Y4As2Te3 [P-3m1] / r2SCAN+rVV10 / formation energy: -1.65 eV atom⁻¹
Hg30Be8SnTcSe40 [P1] / r2SCAN+rVV10 / shear modulus of elasticity: 16 GPa / Young's modulus of elasticity: 44 GPa
MgZrF6 (magnesium zirconium fluoride) [P312] / r2SCAN+U, scaled to measurement / photoluminescence (PL) emission energy of divalent manganese from r2SCAN with a Hubbard U correction: 2.11 eV
KVO3 (potassium vanadium oxide) [Pbcm] / r2SCAN meta-GGA / E_ST (electron): 0.69 eV / energy of the self-trapped electron level below the conduction band edge: 1.67 eV
FeNiAs2 (iron nickel arsenide) [Pmma] / r2SCAN meta-GGA / formation energy: -0.18 eV atom⁻¹
TlCuZn7Be7S16 [R3m] / r2SCAN meta-GGA / magnetic moment: 0.00 μ_B/atom
Ag2TeO3 [P2_1/c] / HSE06 hybrid DFT / theoretical minimum vertical gap between the valence and conduction bands: 3.29 eV / theoretical band gap in the presence of spin-orbit coupling: 3.09 eV
TbY2Ni6B6C3 [I4/mmm] / r2SCAN meta-GGA / mass density: 6.78 g/cc / energy relative to competing phases: 0 meV/atom / total density of states (TDOS) at E_F: 0.53 per eV per atom